Computed values

compound, space group, functional, result
Ru-Cu-Zn compound Ru3CuZn4, Cmcm, LDA, density of states within about 0.4 eV of the Fermi level 0.989 states/eV per atom
3R beta-CuCNS, -, HSE06, mean electron effective mass 0.51 electron masses